DFT results

Q: What does HSE give for a Li–vacancy defect pair (Li<sub>Al</sub>–V<sub>N</sub>) in aluminum nitride (AlN) (charge 0, spin 1/2, about Cs symmetry, nucleus: Al with 4 N at 1.86 to 1.91 Å, 3.0 Å from the atom with the most spin, mean of 2 alike) (remark: rough, as it's sensitive to the k-mesh; the isotropic part lacks core polarization)?
A: The principal ²⁷Al hyperfine coupling of smallest magnitude is 9.92 MHz, the aluminum-27 A-tensor principal value ranked second by magnitude is 10.0 MHz and the principal ²⁷Al hyperfine coupling of largest magnitude is 12.4 MHz.

Q: What does HSE give for a Zn–Zr defect pair (Zn<sub>Al</sub>–Zr<sub>Al</sub>) in alpha-Al<sub>2</sub>O<sub>3</sub> (charge -1, spin 1/2, about C1 symmetry, nucleus: Al with 6 O at 1.81 to 2.00 Å, 3.29 Å from the atom with the most spin) (remark: the isotropic part lacks core polarization)?
A: The principal ²⁷Al hyperfine coupling of smallest magnitude is 14.5 MHz, the aluminum-27 A-tensor principal value ranked second by magnitude is 15.5 MHz and the principal ²⁷Al hyperfine coupling of largest magnitude is 17.3 MHz.